compound	system	theory	remark	result
the 180° domain wall on (010) in polar orthorhombic (Pca21) ZrO2	with the tetragonal pattern kept and the polar layers in register, at -2% biaxial strain across the polar axis	LDA on r2SCAN+rVV10 geometries	not checked against measurements	domain-wall energy 282.2 mJ/m²; barrier for the whole wall to move one step, with oxygen staying in its cation tetrahedron 12.5 mJ/m²
(010) 180° domain wall in orthorhombic Pca21 Hf$_{0.750}$Zr$_{0.250}$O$_2$	with the tetragonal pattern reversed and the polar layers in register, which is locally Pbca, one random arrangement of 168 sites	PBEsol on r2SCAN+rVV10 geometries	not checked against measurements	domain-wall energy -28 mJ/m²; mean barrier for the wall to move one step, held flat (with oxygen crossing the cation plane) 249 mJ/m²
(100) 180° domain wall in orthorhombic Pca21 Hf$_{0.5}$Zr$_{0.5}$O$_2$	with the tetragonal pattern reversed and the polar layers in register, cations ordered in planes that alternate along c, at +1% biaxial strain across the polar axis	r²SCAN	not checked against measurements	domain-wall energy 320.2 mJ/m²; barrier for the whole wall to move one step with oxygen crossing the cation plane 26.0 mJ/m²; wall polarization change ΔP, with oxygen crossing the cation layer 140.5 μC cm⁻²
(100) 180° domain wall in orthorhombic Pca21 HfO$_2$	with the tetragonal pattern kept and the polar layers in register, at -1% biaxial strain across the polar axis	r²SCAN	not checked against measurements	domain-wall energy 274 mJ/m²; barrier for the whole wall to move one step, with oxygen staying in its cation tetrahedron 102.8 mJ/m²; difference in polarization between the two sides of the wall, O staying in its cation tetrahedron 110.9 μC cm⁻²
(11-20) 180° domain wall in wurtzite Al$_{0.833}$B$_{0.167}$N	the armchair inversion boundary, one random arrangement of 240 sites	PBEsol on r2SCAN+rVV10 geometries	not checked against measurements	domain-wall energy 322 mJ/m²; mean ΔE$_{DW}$,mig (flat wall, single step) 267 mJ/m²
the 180° domain wall on (10-10) in wurtzite Al0.667Zn0.167Ti0.167N	the zigzag inversion boundary IDB*, one random arrangement of 216 sites	r2SCAN on r2SCAN+rVV10 geometries	not checked against measurements	domain-wall energy 196 mJ/m²; mean ΔE$_{DW}$,mig (flat wall, single step) 382 mJ/m²
the 180° domain wall on (31-40) in wurtzite GaN	an IDB* with a kink every 3½ cells, whose step moves those kinks, at +3% biaxial strain across the polar axis	r2SCAN+rVV10	not checked against measurements	domain-wall energy 316.3 mJ/m²; activation energy per unit area for moving the entire domain wall one step 123.4 mJ/m²; critical field for barrierless motion of the entire domain wall at 0 K 23 MV/cm; polarization change from one side of the DW to the other 246.8 μC cm⁻²
(10-10) 180° domain wall in wurtzite AlN	the zigzag inversion boundary IDB*, at -1% biaxial strain across the polar axis	HSE06 on r2SCAN+rVV10 geometries	not checked against measurements	domain-wall energy 259.8 mJ/m²; activation energy per unit area for moving the entire domain wall one step 588.2 mJ/m²